First-principles data

Crystal, Space group, Case, Theory, Remark, Result
AgCaCu, P4/nmm, -, r2SCAN, -, D_calc 5.489 g/cc; mean nearest-neighbour distance 2.802 Å; lattice constant a 4.184 Å; lattice constant c 7.309 Å; ⟨d⟩ from the Ag site to its 8 NNs 2.816 Å
GeSnSrZn2, I4mm, on the lattice of SrZn2GaGe, PBEsol, -, ρλ along the c-axis 20.23 10⁻¹⁶ Ω m²
Cu2GeMgTe4, I-42m, -, PET-OMat-S+D3(BJ) (machine-learned potential), -, C44 24.94 GPa; νH 0.344; vL (polycrystal) 3.692 km/s; polycrystalline transverse sound velocity 1.802 km/s; Debye temperature from elastic constants 198.9 K
GeSiV, P3212, -, HSE06, without LO-TO splitting, top zone-centre optical mode 376 cm-1
Al5V2Zn, Cmmm, -, r2SCAN, -, bulk elastic modulus 132 GPa
alpha-O7V2Zn2, -, +2.25% shear strain between [010] and [100], r2SCAN, -, mean nearest-neighbour distance 1.741 Å; shortest Zn nearest-neighbour distance 1.937 Å; maximum distance from Zn to its first-shell neighbors 2.101 Å
IrRh3, Pm-3m, -, vdW-DF3-opt1, -, N(E) within ~0.2 eV of EF 1.268 states/eV per atom; average Fermi velocity 4.952 10⁵ m/s
GeInTe2, R-3m, -, PBEsol, -, lowest zone-center optical phonon frequency (negative if imaginary) 69.13 cm-1